alpha-quartz SiO$_{2}$ (P3$_{2}$21, no. 154), complex formed by an As-on-Si substitution and a N-on-O substitution, charge +1, spin 1/2, about C1 symmetry, nucleus: As with 3 O at 1.68 Å and 1 N at 1.76 Å, part of the defect, 1.76 Å from the atom with the most spin / hybrid DFT (HSE06) / quadrupole coupling eQVzz/h of ⁷⁵As: -49.4 MHz / field-gradient asymmetry η: 0.53 / net spin on the atom (in its Voronoi cell): 0.004 electrons / net s spin on the atom (in its PAW sphere): -0.006 electrons / net p spin on the atom (in its PAW sphere): -0.011 electrons / net d spin on the atom (in its PAW sphere): 0.009 electrons
gaseous BH2(AsH3), name: (arsine)dihydridoboron / ωB97M-V without VV10//ωB97X-D3(BJ) / dipole moment: 3.38 D
short-circuited Pt(111)/wurtzite Al$_{0.67}$Sc$_{0.33}$N(0001)/Pt(111) capacitor, 8 cation planes thick, ordered alloy with zigzag chains of the rarer cation, fcc Pt strained to fit the film, single domain, with 1 N added for each outermost cation at its top interface / PBEsol on r²SCAN+rVV10 geometries (remark: not checked against measurements; an interface reacted; such voltages were far off in lab checks, mostly with the wrong sign) / built-in voltage (top electron barrier minus bottom, at zero displacement field): 0.04 V
*Si$_{2}$H$_{6}$ + *Cl → *SiH$_{3}$SiH$_{2}$ + *HCl on the mixed Co/Si-terminated CoSi(100) surface / r²SCAN+rVV10//rev-vdW-DF2 (remark: the same calculation in rev-vdW-DF2 missed its lab check; the slab's lower magnetic state isn't used) / activation barrier from the separately adsorbed reactants: 0.90 eV
gaseous GaHCl2⁺, doublet, cation of: dichlorohydridogallium / ωB97X-D3(BJ) / zero-point energy: 0.251 eV
gas-phase dissociative ionization e⁻ + Ru(chd)(CO)2 → Ru(chd)(CO) + CO⁺ + 2 e⁻, chd: 1,3-cyclohexadiene / ωB97M-V//ωB97X-D3(BJ) (remark: not checked against measurements) / thermochemical threshold energy at 0 K: 15.97 eV
one added water molecule (whole or as two hydroxyls) in amorphous In-Zn oxide (In:Zn = 1:2), at a site beside a void where it rests at charge 0 as two hydroxyls, with O bonded to Zn at 1.99 Å, In at 2.18 Å, In at 2.36 Å, and O bonded to In at 2.20 Å, In at 2.21 Å, Zn at 2.46 Å / hybrid DFT (HSE06) (remark: a learned potential made the glass; not checked against measurements, and a related check on crystals missed; one site in one model) / energy as two hydroxyls less that as the whole molecule: -0.86 eV
gas-phase dissociative electron attachment e⁻ + GeHMe3 → GeMe3 + H⁻ / CCSD(T)//ωB97X-D3(BJ) (remark: not checked against measurements) / thermochemical threshold energy at 0 K: 2.95 eV
reaction [SiO$_{2}$(OH)$_{2}$]²⁻ + C$_{2}$H$_{5}$NO$_{2}$ ⇌ [SiO(C$_{2}$H$_{3}$NO$_{2}$)(OH)$_{2}$]²⁻ + H$_{2}$O in aqueous solution, ligand, in any protonation state: acetohydroxamate / ωB97M-V/SMD//B3LYP-D4 with 12 explicit outer waters plus a DLPNO-CCSD(T) correction found without them (remark: not checked against measurements, and ωB97M-V/SMD's mean absolute error on binding constants is 1.8 log units) / log10 of the equilibrium constant at 25 °C: 1.5
amorphous In-Ga oxide (In:Ga = 1:2), Ga atom (neighbours O at 1.79, 1.84 and 1.91 Å; nearest metal Ga at 2.85 Å; 1.88 Å from the defect) with the most spin in its sphere at an O vacancy (charge +1; the missing O was bonded to 2 Ga; nearest metals Ga at 1.7 Å, Ga at 1.9 Å, Ga at 2.6 Å, In at 3.3 Å and In at 3.6 Å) / DFT (r2SCAN) (remark: a learned potential made the glass; this form is never the stable one in HSE06) / net s spin on the atom (in its PAW sphere): 0.061 electrons / net p spin on the atom (in its PAW sphere): 0.094 electrons / net d spin on the atom (in its PAW sphere): 0.011 electrons
the reaction CH3CHO* → CH2CHO* + H* on Cu(111) / optB88-vdW//rev-vdW-DF2 (remark: the same calculation in rev-vdW-DF2 missed its lab check) / activation barrier from the adsorbed reactant: 1.06 eV / energy of the transition state relative to the gas-phase reactant: 0.65 eV
an adlayer of RuCp on Ru/Si-terminated CsCl-type RuSi(110), 0.97 nm² cell / r²SCAN+rVV10//rev-vdW-DF2 (remark: not checked against measurements; may be too high, as it was run without spin) / mean formation energy per adsorbate (1.0 per nm², against Ru(s), CH4(g) and H2(g)): 5.89 eV / mean formation energy per adsorbate (3.1 per nm², against Ru(s), CH4(g) and H2(g)): 6.01 eV / mean formation energy per adsorbate (4.1 per nm², against Ru(s), CH4(g) and H2(g)): 6.24 eV
layered hexagonal Zn$_{0.67}$Mg$_{0.33}$O with Y donors on 4.17% of the cation sublattice and compensating metal-site vacancies on 2.08% of it, flat layers imposed, stress-free, one quasi-random Zn29Mg16Y2O48 cell / DFT (r2SCAN) (remark: the same calculation in HSE06 missed its lab check) / theoretical band gap (counting any defect levels): 1.99 eV
Al-terminated θ-CuAl2(100) roughened by 0.5 monolayer of its own atoms on random lattice sites, mean of 2 samples, cut with its top layer 1.09 Å above the next (Al) layer, 115 Å² surface cell / LAK + Boltzmann transport (remark: the same calculation in r2SCAN missed its lab check on pure metals; the bare face reconstructs in this cell) / diffuseness 1 - p of electron scattering (share of drift momentum lost, 0 if specular): 0.769 / added resistivity times thickness per surface of a thick film (averaged over current directions): 11.44 μΩ cm nm / added resistivity times thickness per surface of a thick film (current along [001]): 10.27 μΩ cm nm / added resistivity times thickness per surface of a thick film (current along [010]): 12.62 μΩ cm nm
rutile SnO$_{2}$, S-on-O substitution / DD-RSH-CAM (remark: the host's gap may be too wide) / transition level above valence band (+4/0): 2.33 eV / transition level below conduction band (+4/0): 1.81 eV
interstitial F at the coincidence interface of Si-terminated CoSi2(111) with two sheets of graphene, one solute atom per 1.10 nm², matched at 3:7 surface cells, rotated by 10.9°, graphene strained by 0.1% and 0.1% / r²SCAN+rVV10 (remark: not checked against measurements; an idealized interface, with no sites tried inside the graphene) / segregation energy from an interstitial site in bulk CoSi2 (negative if bound) (most stable site): -3.92 eV